O_i near the a-SiO2/a-InGaZnO4 interface (2.9 Å into the amorphous InGaZnO4 from interface 2, bonded to 2 O + 1 Zn at charge +2, bonded to 1 In + 1 Si + 2 Zn at charge -2, Fermi level at the VBM of amorphous InGaZnO4, against O2 molecules) was studied in HISS (remark: one site in one model; includes a wider rearrangement of the stack; not converged with the cell's size; an unsure charge correction; its depth differs with its charge; not checked against measurements), where its defect formation energy in charge state -2 equals 5.61 eV.